Task: estimate the DFT (r2SCAN) result for Mn6FeCo5 (Immm).
Answer: volume dependence of the magnetic moment, ∂ln m/∂ln V 0.56 and incompressibility K 170 GPa

Q: What does DFT (r2SCAN) give for Ca2Rh3CuGe4 (P-4m2)?
A: The ρλ product along the least favorable axis is 27.8 ×10⁻¹⁶ Ω m².

Task: estimate the DFT (r2SCAN) result for TaW4 (I4/m).
Answer: modulus of elasticity in shear 137 GPa, Young's modulus (Y) 355 GPa, Poisson's ratio (μ) 0.30, D_calc 18.7 g/cc, incompressibility K 296 GPa and AU 0.05
Experimentally, Ta0.2W0.8 (alloy, Im-3m) has a Young's modulus of 321 GPa (polycrystal, powder metallurgy, read from smoothed curve).

Q: What does DFT (r2SCAN) give for fcc ErH2?
A: The reflection dip wavelength λ_dip is 660 nm and the reflectance at the local minimum of the reflection spectrum is 1 %.